## bare Nb(110), ordered monolayer of the carboxylic acid C9H18O2 (R-COOH → RCOO* + ½ H2, R = octyl), 5.21 molecules per nm², 2 per cell
BEEF-vdW on rev-vdW-DF2 geometries results
remark: not checked against measurements
bare-surface work function Φ_0: 4.68 eV

## clean Al(111), ordered monolayer of the amine C8H19N (R-NH2 → RNH2*, R = octyl), grafting density 4.84 molecules/nm², 1 per simulation cell
rev-vdW-DF2 results
remark: not checked against measurements
bare-surface work function Φ_0: 4.30 eV

## clean Ni(111), ordered monolayer of the carboxylic acid C11H5F17O2 (R-COOH → RCOO* + ½ H2, R = 1H,1H,2H,2H-perfluorodecyl), grafting density 2.75 molecules/nm², 1 per simulation cell
optB88-vdW on rev-vdW-DF2 geometries results
remark: not checked against measurements; noisy by about 0.05 eV
bare-surface work function Φ_0: 5.38 eV

## bare Ir(111), ordered monolayer of the phosphonic acid C18H39O3P (R-PO(OH)2 → RPO3* + H2, R = octadecyl), 5.24 molecules per nm², 1 per cell
rev-vdW-DF2 results
remark: not checked against measurements
bare-surface work function Φ_0: 5.79 eV

## clean Ti(0001), ordered monolayer of the amine C10H6F17N (R-NH2 → RNH2*, R = 1H,1H,2H,2H-perfluorodecyl), grafting density 2.25 molecules/nm², 1 per simulation cell
rev-vdW-DF2 results
remark: not checked against measurements; r2SCAN+rVV10's magnetism here may be an artefact
bare-surface work function Φ_0: 4.57 eV

## clean Pt(111), ordered monolayer of the phosphonic acid C12H11O3P (R-PO(OH)2 → RPO3H* + ½ H2, R = biphenyl-4-yl), grafting density 4.28 molecules/nm², 2 per simulation cell
optB88-vdW on rev-vdW-DF2 geometries results
remark: not checked against measurements; noisy by about 0.05 eV
bare-surface work function Φ_0: 5.99 eV

## clean Rh(111), ordered monolayer of the thiol C6H5F9S (R-SH → RS* + ½ H2, R = 1H,1H,2H,2H-perfluorohexyl), grafting density 2.68 molecules/nm², 1 per simulation cell
optB88-vdW on rev-vdW-DF2 geometries results
remark: not checked against measurements; noisy by about 0.05 eV
bare-surface work function Φ_0: 5.46 eV

## bare RuO2(110), ordered monolayer of the thiol C6H6S (R-SH → RS* + H*, R = phenyl, H* on a surface anion), 5.1 molecules per nm², 2 per cell
BEEF-vdW on rev-vdW-DF2 geometries results
remark: not checked against measurements; r2SCAN+rVV10's magnetism here may be an artefact
bare-surface work function Φ_0: 5.78 eV

## bare (0001) surface of θ-TaN ending in an Ta layer, ordered monolayer of the amine C10H6F17N (R-NH2 → RNH2*, R = 1H,1H,2H,2H-perfluorodecyl), grafting density 3.36 molecules/nm², 1 per simulation cell
BEEF-vdW on rev-vdW-DF2 geometries results
remark: not checked against measurements
bare-surface work function Φ_0: 5.26 eV